compound; symmetry; system; theory; remark; result
gaseous [AlH2Br]2; -; -; PBE0-D3(BJ); -; "shortest Al-H bond length (center to ligand) 1.571 angstrom; longest Al-H bond length, centre to ligand 1.731 angstrom; shortest Al-Br bond length (center to ligand) 2.250 angstrom; longest Al-Br bond length, centre to ligand 2.465 angstrom; q_IAO of the central Al 0.66 e; q(Al) of the central atom from Bader analysis 2.25 e"
the gas-phase dissociation iPrOH → CH3CH(CH2)OH + H; -; parent molecule: isopropanol; PBE0-D3(BJ)//ωB97X-D3(BJ); not checked against measurements; bond dissociation energy D_0 4.18 eV
quartz (SiO2); P3221; K_i; hybrid DFT (HSE06); -; K–O nearest-neighbour bond length for charge +1 2.44 angstrom
VSi2; P6222; P_i; r²SCAN + defect scattering theory; "not checked against measurements; only the initial slope, as a whole at.% may add far less"; "direction-averaged residual resistivity per atomic percent in the dilute limit 74.6 μΩ cm per at.%; a-axis residual resistivity per atomic percent in the dilute limit 95.0 μΩ cm per at.%; residual resistivity increase per at.% of defects along [001], dilute limit 34.0 μΩ cm per at.%"
EI fragmentation Al(CF3)Cl + e⁻ → [CF3]⁺ + AlCl + 2e⁻ (gas phase); -; -; B2GP-PLYP-D3(BJ)//ωB97X-D3(BJ); not checked against measurements; thermochemical threshold Eth(0 K) 10.32 eV
δ-ZnCl2 (100) slab; -; reaction Zn(C2H5)* + Cl* → Zn vacancy + ZnCl(C2H5)(g) at a top Zn atom (originally bonded to 4 Cl), A = 1.82 nm² per surface cell; RPBE//r²SCAN+rVV10; not checked against measurements; energy to desorb the etch product 0.27 eV
TiSi2(001) (Strukturbericht C54, clean surface); -; "surface Ti atom (bonded to 7 Si, and to O and C of the adsorbate; level with the adsorbate-free surface's top heavy atom; one of 2 alike) beside intact adsorbed W(CO)6, surface coverage 0.64 nm⁻²"; RPBE ΔSCF on r²SCAN+rVV10 geometries; "its lab check passed, but had no case like this; the thin slab distorts; the surface is metastable, as it has a lower form; its calibration, in a metal, may not carry over; at best metastable, as a reacted form is lower"; Ti 2p3/2 core-electron binding energy (CEBE) from EF on a scale anchored to one measured line 454.02 eV
reaction MoO(EtCp)* → MoO* + (EtCp)* on Mo(110); -; -; RPBE//rev-vdW-DF2; the saddle has no imaginary mode on a rigid slab; activation barrier relative to the adsorbed reactant 1.07 eV
a single Mo adatom on monolayer WSe2; -; unreacted with the surface; HSE06+D3(BJ)//r²SCAN+rVV10; the same calculation in r2SCAN+rVV10 missed its lab check; single-atom adsorption strength relative to the gas-phase atom (higher = more strongly bound) 1.01 eV
a single Mo adatom on a free monolayer of MoS2, with one top S in 16 missing; -; unreacted with the surface; HSE06+D3(BJ)//r²SCAN+rVV10; the same calculation in r2SCAN+rVV10 missed its lab check; single-atom adsorption strength relative to the gas-phase atom (higher = more strongly bound) 4.23 eV
C-type Sc2O3; -; As_O; DFT (r2SCAN); -; "Q_Bader(As), q = +5 1.66 e; Q_Bader(As), q = +4 1.09 e; Q_Bader(As), q = +3 0.58 e; Q_Bader(As), q = +1 -0.54 e; Q_Bader(As), q = -1 -1.43 e"
subsurface interstitial C under the Al/Sc-terminated Al3Sc(111) surface; -; 1.1 C atoms/nm², most stable site 2.15 to 4.3 Å deep; BEEF-vdW on rescaled rev-vdW-DF2 geometries; "the same calculation in rev-vdW-DF2 missed its lab check on pure metals; run without spin, though it may be magnetic"; "C absorption energy relative to CH4(g) − 2 H2(g) (negative if exothermic) 1.88 eV; relative energy vs. surface C -0.07 eV"